DFT results

## Cl diffusion along the coincidence interface of Mo(110) with Ti-terminated TiN(111), lattices matched 14:13 by surface cells, in-plane rotation 0.8°, TiN lattice strained to fit by 0.2% and -2.7%
RPBE results
remark: the same calculation in r2SCAN missed its lab check; an idealized interface
Cl interstitial(cy) migration barrier along [-111]: 2.05 eV
Cl interstitial(cy) migration barrier along [1-12]: 2.05 eV